First-principles data

Al≡Si3 in place of •C≡Si3 near the {0001} 4H-SiC–SiO₂ interface, 0.9 Å into the 4H-SiC from interface 2, the C face, (000-1), of 4H-SiC against SiO2 by TASK (remark: one site in one model; one charge is only metastable; its depth differs with its charge; the same calculation in HSE06 missed its lab check) => (-1/-2) charge transition level above the VBM of 4H-SiC 3.49 eV